DFT results

DFT-PBE gives RuSi2 (space group Fm-3m) (remark: doubtful) a DOS near E_F (about ±0.4 eV) of 0.634 states/eV per atom.
DFT-r2SCAN gives a substitutional In impurity at the Si site (next to 1 Mo, 3 Nb, 9 Si and 1 Ti) in MoNb2Si8Ti (space group #21) (1 in 16) a DOS near E_F (about ±0.4 eV) of 0.354 states/eV per atom.